optB86b-vdW run on AcFBrI (space group R3m), sheet, thickness 1 layer (remark: doubtful) finished: ionization energy = 6.78 eV
r2SCAN meta-GGA run on RuSr₂H₆ (110) surface (space group Fm3̄m), 5.3 Å thick finished: ionization energy = 3.89 eV
DFT-LDA run on MnBr₂ (space group P6₃mc), sheet, thickness 1 layer finished: ionization energy = 6.01 eV
HSE06 hybrid DFT run on VAgF₆ (100) surface (space group C2/m), 11.8 Å thick finished: ionization energy = 8.53 eV
r2SCAN meta-GGA run on Ti₂HfMg₃N₆ (010) surface (space group C2/m), 9.2 Å thick finished: ionization energy = 4.53 eV
r2SCAN meta-GGA run on Fe₂MnF₈ (110) surface (space group I4̄2m), 10.0 Å thick (remark: not the ground state) finished: ionization energy = 7.16 eV
HSE06 hybrid DFT run on Zr₅Te₄ (001) surface (space group I4/m), 3.8 Å thick finished: ionization energy = 3.70 eV
r2SCAN meta-GGA run on MnTeMoO₆ (space group P2₁2₁2), sheet, thickness 1 layer (remark: not the ground state) finished: ionization energy = 6.36 eV
rVV10 run on SrLiP (112̄0) surface (space group P6₃/mmc), 6.5 Å thick finished: ionization energy = 3.68 eV
r2SCAN meta-GGA run on Ba5Bi2O2 (space group C2/m), (001) surface, 15.5 Å film finished: ionization energy = 2.79 eV
r2SCAN meta-GGA run on CuSiAsS (112̄0) surface (space group R3m), 7.5 Å thick finished: ionization energy = 5.35 eV
DFT (PBEsol) run on Al₂InP₂Sb (100) surface (space group I4̄m2), 4.1 Å thick finished: ionization energy = 4.98 eV
r2SCAN+rVV10 run on K2MnH6 (space group Fm-3m), (110) surface, 8.6 Å film finished: ionization energy = 5.96 eV
HSE06 hybrid DFT run on CdHgSeTe (space group R3m), (11-20) surface, 6.7 Å film finished: ionization energy = 5.76 eV
r2SCAN meta-GGA run on Zn5SSe2Te2 (space group I-4m2), (100) surface, 4.1 Å film finished: ionization energy = 5.39 eV
r2SCAN+D3(BJ) run on LuNaO₂ (112̄0) surface (space group R3̄m), 9.9 Å thick finished: ionization energy = 4.36 eV
DFT-LDA run on CdHg4S5 (space group Cm), (010) surface, 4.2 Å film finished: ionization energy = 5.81 eV
r2SCAN+D3(BJ) run on PtPS (001) surface (space group P2₁3), 11.6 Å thick finished: ionization energy = 5.42 eV
HSE06 hybrid DFT run on CuSO₄, sheet finished: ionization energy = 9.05 eV
r2SCAN meta-GGA run on RbHS (112̄0) surface (space group R3m), 7.7 Å thick finished: ionization energy = 4.72 eV
DFT (PBEsol) run on Ga2Al3P5 (space group C2), (100) surface, 4.3 Å film finished: ionization energy = 5.59 eV
HISS run on Ga4TeSeS2 (space group Pm), sheet, 1 layer (remark: doubtful) finished: ionization energy = 6.05 eV
r2SCAN+D4 run on CaCs₂Cl₂I₂ (100) surface (space group I4/mmm), 5.4 Å thick finished: ionization energy = 5.86 eV
DFT (PBEsol) run on LaK₂O₆At (110) surface (space group Fm3̄m), 9.2 Å thick finished: ionization energy = 5.57 eV